According to r2SCAN+rVV10, Sn2Zr3S8 in C2/m has an elastic constant (C46) of 3.1 GPa.
At the DFT (r2SCAN) level, In2Pt8Mg in Immm shows a mean Bader charge (Mg) of 1.66 e, a mean Bader charge (Pt) of -0.46 e and a mean Bader charge (In) of 1.03 e.
At the r2SCAN+rVV10 level, C8H7NS in P21 shows a field gradient Vzz (N) of -7.10 ×10²¹ V/m², a field gradient's asymmetry (N) of 0.65, a quadrupole coupling size (N) of 3.51 MHz, a highest NQR line (N) of 3.20 MHz, a field gradient Vzz (S) of -25.2 ×10²¹ V/m² and a field gradient's asymmetry (S) of 0.79.
At the DFT (r2SCAN) level, NpPu2N3 in Immm shows a formation energy of -1.6 eV per atom.
According to DFT (r2SCAN), Na3SrO8 in Fmmm has a computed band gap of 0.0 eV.
According to DFT (r2SCAN), Rh5Sc3B2 in P4/mbm has a permittivity at 633 nm (ε1) of -0.08 and a permittivity at 633 nm (ε2) of 16.
According to DFT (r2SCAN), LiAm2O3 in Immm has a volume of 13 Å³ per atom.
At the DFT (r2SCAN) level, FeZr2Si2 in C2/m shows a log moment slope with log volume of 2.40 and a hydrostatic bulk modulus of 146 GPa.
According to r2SCAN+rVV10, C7H8Br2 in P-1 has a mean Bader charge (C) of -0.04 e, a mean Bader charge (H) of 0.05 e and a mean Bader charge (Br) of -0.07 e.
At the DFT (r2SCAN) level, SnWO4 in P21/c shows a nearest neighbours (W–O) of 1.78 Å and a nearest neighbours (Sn–O) of 2.15 Å.
According to r2SCAN+rVV10 shifted to the HSE06 gap, MoW2Te2Se4 in P3m1 has a refractive index at 589 nm (across c) of 4.42 and a refractive index at 589 nm (along c) of 3.39.
According to DFT (r2SCAN), CoMn5 in C2/m has a states at the Fermi level of 0.50 per eV per atom.
According to DFT (r2SCAN), ScCdCsO3 in Cmcm has an electron density of states mass of 0.48 m_e, an effective density of conduction states at 300 K of 8.3e+18 per cm³, a distance to the next conduction band of 1.92 eV, a hole mass of 1.6 m_e, a hole density of states mass of 5.0 m_e and an effective density of valence states at 300 K of 2.8e+20 per cm³.
According to r2SCAN+rVV10, C16H16N2O in P-1 has an electron effective mass of 9.60 electron masses.
At the DFT (r2SCAN) level, GaYSi in P3m1 shows a formation energy of -0.7 eV per atom.
According to DFT (r2SCAN), SnGaAgSc in Pmmm has an absorption of a small sphere in water (400 to 700 nm) of 14 μm²/μm³ and an absorption of a small sphere in water (700 to 1350 nm) of 4.8 μm²/μm³.
At the DFT (r2SCAN) level, In3La2Sr in P4/mmm shows a width of hyperbolic range of 0.00 eV and a mean interband ε2 from 800 to 2500 nm of 35.
At the DFT (r2SCAN) level, NaMgPdCl6 in C2/c shows a mean Bader basin volume (Na) of 9.7 Å³, a mean Bader basin volume (Mg) of 5.5 Å³, a mean Bader basin volume (Pd) of 13.9 Å³ and a mean Bader basin volume (Cl) of 30.4 Å³.
At the DFT (r2SCAN) level, Ba2PtAg3In4 in P-4m2 shows a plasma frequency of 4.42 eV, a rms Fermi velocity of 5.93 ×10⁵ m/s, a resistivity times mean free path of 16.0 ×10⁻¹⁶ Ω m², a lowest plasma frequency of 3.36 eV, a highest plasma frequency of 4.87 eV and a resistivity times mean free path along best axis of 13.2 ×10⁻¹⁶ Ω m².
At the DFT (r2SCAN) level, IrRhCo2 in I-4m2 shows a states at the Fermi level of 1.14 per eV per atom.
At the DFT (r2SCAN) level, NbZr5 in Cmmm shows a colour CIELAB (L*) of 77, a colour CIELAB (a*) of 3, a colour CIELAB (b*) of -1 and a colour CIELAB (C*) of 3.
At the DFT (r2SCAN) level, ordered BaMg2In0.5Ga1.5 in P-4m2 shows an elastic constant (C11) of 69.0 GPa, an elastic constant (C12) of 15.3 GPa, an elastic constant (C13) of 28.5 GPa, an elastic constant (C33) of 59.6 GPa, an elastic constant (C44) of 17.5 GPa and an elastic constant (C66) of 20.4 GPa.
At the r2SCAN+rVV10 level, AgTlNa2Br6 in R3 shows a distance to the next valence band of 0.00 eV.
According to DFT (r2SCAN), Au2Tb5Sb in I4/mcm has an electrons per atom (filled shells, Sb 5p) of 3.8 and a band centre from the Fermi level (filled shells, Sb 5p) of -3.02 eV.
According to r2SCAN+U, CoTiTaO6 in P42nm has a quadrupole coupling size (Ti) of 11.6 MHz, a highest NQR line (Ti) of 2.31 MHz, a field gradient Vzz (Ta) of -16.0 ×10²¹ V/m², a field gradient's asymmetry (Ta) of 0.44, a quadrupole coupling size (Ta) of 1225 MHz and a highest NQR line (Ta) of 257 MHz.
At the DFT (r2SCAN) level, In3CuLa4 in P4/mmm shows a formation energy of -0.5 eV per atom.
According to DFT (r2SCAN), Al4Ga3MgCa2 in P-4m2 has a bulk modulus of 59 GPa.
At the r2SCAN+rVV10 shifted to the HSE06 gap level, SnP2O6 (tin(II) metaphosphate) in P21/c shows a refractive index at long wavelengths of 1.73, an electronic permittivity of 2.98, a refractive index at 589 nm of 1.75, a birefringence at long wavelengths of 0.012, a birefringence at 589 nm of 0.013 and a Abbe number of 38.
According to DFT (r2SCAN), ZnTi8C4 in C2/m has a mean interband ε2 from 800 to 2500 nm of 31.
According to r2SCAN shifted to the HSE06 gap + spin-orbit coupling, zero-dimensional perovskite tetracesium lead hexabromide in R-3c has an onset of direct absorption at 1 per μm of 3.95 eV, a computed onset above band gap of 0.01 eV, an onset of direct absorption at 10 per μm of 3.96 eV, a direct absorption at 589 nm of 0.00 per μm and an efficiency of an ideal solar cell 0.5 μm thick by direct absorption of 0.0 %.
At the r2SCAN+U level, U2Tm3O10 in C2/m shows an electron effective mass of 2.60 electron masses.
At the DFT (r2SCAN) level, Cu2K3Cl9 in P-3m1 shows a mean Bader charge (K) of 0.89 e, a mean Bader charge (Cu) of 1.10 e and a mean Bader charge (Cl) of -0.54 e.